DFT results

* rhombohedral Ge3N8Si3 [R3], neutral vacancy on the germanium sublattice (V(Ge)), cell size N_atoms = 28: mBJ calculated energy gap between occupied and unoccupied states 1.649 eV
* tetragonal Pt-Ga compound PtGa2 [I4/mmm], lead incorporated on the gallium sublattice (Pb(Ga)), (001)-oriented, in-plane biaxial strain of -0.8%, 1 of 16 sites doped: MACE-MPA-0 (machine-learned potential) substitution energy E_sub 1.18 eV
* monoclinic Al2As4GaP2Sb3 [Cm]: PBEsol alloy formation enthalpy from the Cm parent compounds Sb3Ga3P2As4 and Sb3Al3P2As4 2.276 meV/atom
* monoclinic Ir-Rh compound IrRh5 [C2/m], (100) slab, 13.3 Å slab: RPBE electronic density of states near the Fermi level (within about 0.2 eV) 1.442 states/eV per atom